First-principles data

Compound, Symmetry, Case, Method, Remark, Surface energy [J/m2]
Y4CN, Imma, "(110) surface, film thickness 10.0 Å", TM, doubtful: it includes the strain energy of another functional's geometry, 1.13
Ca3Co4Ga2, C2/m, "(010) surface, film thickness 4.1 Å", r²SCAN, doubtful: it includes the strain energy of another functional's geometry, 1.07
Y3PtIn5, P-62m, "(10-10) surface, film thickness 19.2 Å", GGA-PBEsol, -, 1.11
ZrPdSn, Pnma, "(001) surface, 11.8 Å film", r²SCAN, doubtful: it includes the strain energy of another functional's geometry, 1.54
Sc4Co2Cu, R-3m, "(0001) surface, 21.1 Å film", r²SCAN, -, 1.12
In2B2PAs3, Cm, "(010) surface, film thickness 5.6 Å", PET-OMat-S (machine-learned potential), -, 0.22
ScInGa2N4, C2/m, "(010) surface, film thickness 7.8 Å", r²SCAN, -, 2.11
ordered Ta0.5Nb0.5Mo, Cmm2, "(010) surface, film thickness 9.2 Å", BEEF-vdW, doubtful: it includes the strain energy of another functional's geometry, 2.61